Calculations on an O atom (bonded to 1 In, 1 Ga and 2 Zn; 3.06 Å from the defect) at interstitial H (charge -1; as H on metal; nearest metals Zn at 1.8 Å, In at 2.0 Å, In at 2.4 Å, Ga at 2.7 Å and Ga at 2.7 Å) in a-InGaZnO<sub>4</sub> model prepared by cooling at 3 K/ps with HSE06 on r²SCAN geometries (remark: such values missed their lab check; a learned potential made the glass; usually not the lowest form at this charge) yield an oxygen-17 quadrupolar coupling C_Q of -2.54 MHz.